Simulation summary

| compound | case | method | remark | result |
|---|---|---|---|---|
| freestanding HfO₂ membrane with (100) faces and 6 cation layers, derived from the polar oIII polymorph (Pca2_1) | polar axis along c, 1 HF adsorbed on each surface per 25 Å² cell | r2SCAN+rVV10 | not checked against measurements | mean cation Bader charge in cation layer 1 (counted from the surface, mean of both faces) 2.66 e; mean cation Bader charge in cation layer 2 (counted from the surface, mean of both faces) 2.66 e; mean cation Bader charge in cation layer 3 (counted from the surface, mean of both faces) 2.66 e |
| unsupported 8-cation-layer Hf₀.₅Zr₀.₅O₂ (1̄01) slab cleaved from the monoclinic P21/c phase | ordering: alternating Hf/Zr planes, surface substitution: O → 2 F, substitutions per face per cell: 3, cell area: 35 Å² | r2SCAN+rVV10 | not checked against measurements | mean cation Bader charge in cation layer 1 (counted from the surface, mean of both faces) 2.74 e; mean cation Bader charge in cation layer 2 (counted from the surface, mean of both faces) 2.70 e; mean cation Bader charge in cation layer 3 (counted from the surface, mean of both faces) 2.67 e; mean cation Bader charge in cation layer 4 (counted from the surface, mean of both faces) 2.66 e |